- amorphous Si3N4 with 4.3 NH2 and 4.3 NH per nm², surface N atom (bonded to H and Si, and to Si of the adsorbate; 1.1 Å below the adsorbate-free surface's top heavy atom) beside intact adsorbed SiCl4, coverage 0.86 per nm²: PBEsol ΔSCF on r2SCAN+rVV10 geometries (remark: its lab check passed, but had no case like this; one small patch, and a learned potential made the glass; the surface is metastable, as it has a lower form; a bond of the surface opens) binding energy Eb of the nitrogen 1s level with respect to the vacuum level of the surface without adsorbates (calibrated to one measured line) 401.74 eV, binding energy offset of the nitrogen 1s photoemission peak from the substrate's own peak 0.58 eV
- non-crystalline SiO2 carrying 4.1 Si-CH3 terminations per nm² of surface, N atom (in a molecule with no bond to the surface; bonded to 2 C) of intact adsorbed imidazole, adsorbate coverage of 0.69 per nm²: HSE06 ΔSCF on r2SCAN+rVV10 geometries (remark: its lab check passed, but had no case like this; one small patch, and a learned potential made the glass) binding energy Eb of the nitrogen 1s level with respect to the vacuum level of the surface without adsorbates (calibrated to one measured line) 403.08 eV